DFT results

PBE gives PbSi3C2Ge2 [P3m1, No. 156] a density of states within about 0.2 eV of the Fermi energy of 0.190 states/eV per atom.